DFT results

O-vacancy defect near the interface between HfO2 and Si(001), 0.3 Å into the amorphous HfO2 from interface 1, the upper (001) face of Si against HfO2, total charge 0, reaction: among the atoms of the O vacancy + H2, a step that breaks Si-H, Si-H and O-Hf and forms Si-H and Si-H
functional: HSE06 hybrid DFT
remark: one path at one site in one model; a more direct path may be much lower; not checked against measurements
ETS − E(site⁰) − E(H2, gas): 1.40 eV

Pd (single atom) / free-standing pristine 1L 1H-MoS2
functional: HSE06+rVV10 on r²SCAN+rVV10 geometries
remark: the same calculation in r2SCAN+rVV10 missed its lab check; the top is a crossing of two electronic states
ETS − E_free atom for penetration through the sheet: 3.17 eV

amorphous SiO2 of low density, one CO molecule, at one cell's lowest site, centred 3.31 Å from the nearest atom of the undisturbed glass, closest contact C to O 3.21 Å, at rest
functional: r²SCAN+rVV10
remark: the glass is a bond-switching model
net Bader charge on the molecule: 0.01 e
bond length r of the molecule: 1.136 Å
largest atomic displacement u_max (glass atoms only): 0.03 Å
deformation energy of the glass: 0.00 eV

reaction SiH2N(C(CH3)(NCH(CH3)2))(CH(CH3)2)* → iPr-amd* + SiH2* on Ni/Si-terminated NiSi(010) (axes b < a < c), iPr-amd: N,N'-diisopropylacetamidinate
functional: harmonic transition-state theory on r²SCAN+rVV10//rev-vdW-DF2
remark: the same calculation in rev-vdW-DF2 missed its lab check on barriers
lg(k_fwd/s⁻¹) at 200 °C: 4.6
lg(k_fwd/s⁻¹) at 300 °C: 6.0
lg(k_fwd/s⁻¹) at 400 °C: 7.0
common logarithm of the rate constant of the back reaction in s⁻¹ per site, at 300 °C and unit coverages: -1.3

ZrO2/SiO2 on Si(001), Zr atom (bonded to 6 O at 1.95 to 2.49 Å; 0.8 Å into the amorphous SiO2 from the SiO2/ZrO2 interface nearest the channel's lower face) in a stack
functional: r²SCAN ΔSCF on HSE06 geometries
remark: atoms' shifts narrowly missed their lab check; one small model of the interface; a final state kept from drawing electrons into an empty level; includes this model's interface dipole
Zr 3d core-level shift with respect to the mean binding energy in the a-ZrO2 interior: 0.52 eV

adsorbed Al(CH3CH(CH2)CH3)Br2 on the Al-terminated (110) facet of Al3Ta
functional: detailed balance with unit sticking on r²SCAN+rVV10//rev-vdW-DF2
remark: the same calculation in rev-vdW-DF2 missed its lab check on binding energies
desorption rate constant at 200 °C, log10(k/s⁻¹): -5.9
desorption rate constant at 300 °C, log10(k/s⁻¹): -1.7
desorption rate constant at 400 °C, log10(k/s⁻¹): 1.2

amorphous Al2O3 with 7.2 OH/nm², H2 adsorbed on a full inhibitor layer of butylphosphonic acid (bound by BuPO3H2 + OH* → PC4H10O3* + H2O; 5.4 per nm²), 1.11 nm² periodic slab model
functional: r²SCAN+rVV10
remark: this method missed its lab check on layers' densities and losses; one patch of a glass that a learned potential made; the reference surface relaxed to a lower form; the slab has a lower form
adsorption energy for molecular (undissociated) adsorption, negative if favourable: -0.05 eV

H atom transfer from adsorbed C2H5 to the Si-terminated Mo3Si(110) surface, leaving C2H4*
functional: optB88-vdW//rev-vdW-DF2
remark: the same calculation in rev-vdW-DF2 missed its lab check
intrinsic activation energy of the surface step, from the adsorbed reactant: 1.23 eV

surface reaction CH3(ads) + O(ads) → CH2(ads) + OH(ads) on W(110)
functional: optB88-vdW//rev-vdW-DF2
remark: not checked against measurements
reaction energy for separately adsorbed reactants and products: 0.88 eV

reaction RuCp2(g) + 1/2 [Al(N(CH3)2)3]2(g) → RuAl(s) + 2 CpH(g) + 3 CH3NCH2(g) + 1/2 H2(g)
functional: r²SCAN+rVV10//rev-vdW-DF2
remark: this method missed its lab check, putting depositions too far uphill
reaction energy without zero-point or thermal corrections: 4.57 eV
reaction free energy at 200 °C with each gas at 1 bar: 0.84 eV
reaction free energy at 300 °C with each gas at 1 bar: 0.16 eV
reaction free energy at 400 °C with each gas at 1 bar: -0.52 eV

InGaZnO4 glass, reaction In-O + H2O → In-OH + H-O of one molecule with one In-O bond, for one 2.13 Å bond chosen for a low-energy transition state, attacked In bonded to 5 O, leaving O bonded to 1 Ga and 2 In at 94° and 120° to that bond
functional: r²SCAN+rVV10
remark: this method missed its lab check on reaction energies; a learned potential made the glass; other bonds change too; the search is unsure in glasses with a metal; the attacked bond doesn't fully break
product-state energy with the free molecule plus empty glass as the zero of energy (negative = more stable): -0.14 eV

gas-phase dissociative ionization e⁻ + In(tBu)2 → In(tBu) + tBu⁺ + 2 e⁻
functional: PBE0-D3(BJ)//ωB97X-D3(BJ)
remark: not checked against measurements
reaction threshold energy from thermochemistry at 0 K: 7.39 eV

Ti-alloyed polar Pca2₁ Hf0.5Zr0.5O2 with Ti on 6.25% of cation sites, (001) film, εxx = εyy = +2%, single SQS cell (Hf15Zr15Ti2O64)
functional: r2SCAN meta-GGA
remark: not checked against measurements
a: 5.370 Å
b-axis lattice constant: 5.131 Å
c-axis length: 5.020 Å

cleavage of the B–N bond by aqueous OH⁻ in the B(OH)2-NHSiH3 cluster model of SiBN, 3 extra explicit H2O, [etchant] = 1 M, associative pathway
functional: LC-ωPBE-D3(BJ)/SMD//B3LYP-D4
remark: this method missed its lab check
Gibbs free energy of the reactant complex relative to the separated reactants at 25 °C: 7.8 kJ mol⁻¹
Gibbs free energy of the first transition state (B-O bond formation and H transfer) relative to the separated reactants at 25 °C: 60.8 kJ mol⁻¹
G_rel of the 1st intermediate (adduct, T = 25 °C, referenced to separated reactants): 17.1 kJ mol⁻¹
ΔG(separated reactants → TS2) at 25 °C (H transfer): 33.8 kJ mol⁻¹
ΔG(IM2) relative to isolated reactants (adduct, T = 25 °C): 32.9 kJ mol⁻¹
Gibbs free energy change from the isolated reactants to transition state 3 (boron–nitrogen bond scission) at 25 °C: 39.0 kJ mol⁻¹

gaseous (CH3)3CNNH2
functional: ωB97M-V//ωB97X-D3(BJ)
remark: not checked against measurements
adiabatic ionization potential: 6.54 eV

hydroxylated monoclinic ZrO2(-111), with 4.5 bridging OH per nm², after adsorbing 6.0 HF per nm², 1.33 nm² cell
functional: rev-vdW-DF2//r²SCAN+rVV10
remark: a rebuilt layer, which a real surface needn't reach
vacuum-level shift ΔE_vac from the unmodified surface, with the slab-interior potential as reference: 0.20 eV